DFT results

WC run on trigonal Sc2TiN3 (space group P-3m1, trigonal), with the lattice vectors of Sc2HfN3 finished: N(E) within ~0.2 eV of EF = 0.260 states/eV per atom
r2SCAN run on tetragonal Mg3Y4Ga (space group P4/mmm, tetragonal), +3% equibiaxial strain in (001) finished: N(E) within ~0.2 eV of EF = 0.915 states/eV per atom, strain energy Es = 9.692 meV per atom, direction-averaged in-plane stress σip (positive for tension) = 1.911 GPa
PBEsol run on tetragonal LiMn2Rh3 (space group P4/mmm, tetragonal) finished: N(E) within ~0.2 eV of EF = 0.849 states/eV per atom, electron spin polarization in an energy window around EF = 68.11 %, highest spin magnetic moment among all atomic sites = 3.057 μB
MS-B86bl run on MgSnAs2 (space group Cm) finished: N(E) within ~0.2 eV of EF = 0.070 states/eV per atom
r2SCAN run on InSe (space group I4/mmm), -3% biaxial strain in the (110) plane, other dimensions held finished: N(E) within ~0.2 eV of EF = 0.050 states/eV per atom, strain energy Es = 24.65 meV per atom, direction-averaged in-plane stress σip (positive for tension) = -5.716 GPa
PBEsol run on TiRh2Al5 (space group P2/m) finished: N(E) within ~0.2 eV of EF = 0.521 states/eV per atom, GH = 59.50 GPa, modulus of elasticity (Hill average) = 157.4 GPa, Poisson's ratio (Voigt–Reuss–Hill average) = 0.322, vL (polycrystal) = 6.396 km s⁻¹, shear sound speed (polycrystalline) = 3.275 km s⁻¹
PBEsol run on Sc2PdNi3Al2 (space group P3m1) (remark: doubtful: the average over energy may be far from the value at the Fermi level itself, and can even change the other way) finished: N(E) within ~0.2 eV of EF = 0.716 states/eV per atom
LDA run on cubic ZrAg3 (space group Pm-3m, cubic), with the lattice vectors of VAg3 finished: N(E) within ~0.2 eV of EF = 1.390 states/eV per atom, mean Fermi velocity ⟨vF⟩ = 2.639 10⁵ m/s
r2SCAN run on orthorhombic Pt3Au3NiSn (space group Amm2, orthorhombic) (remark: doubtful) finished: N(E) within ~0.2 eV of EF = 0.615 states/eV per atom, electron spin polarization in an energy window around EF = -68.86 %
PBEsol run on tetragonal Ni3Ga (space group I4/mmm, tetragonal) finished: N(E) within ~0.2 eV of EF = 1.311 states/eV per atom, mean Fermi velocity ⟨vF⟩ = 1.807 10⁵ m/s
BEEF-vdW run on rhombohedral ScBi2S4 (space group R-3m, rhombohedral) finished: N(E) within ~0.2 eV of EF = 0.424 states/eV per atom
r2SCAN run on rhombohedral TiB2 (space group R-3m, rhombohedral) finished: N(E) within ~0.2 eV of EF = 0.327 states/eV per atom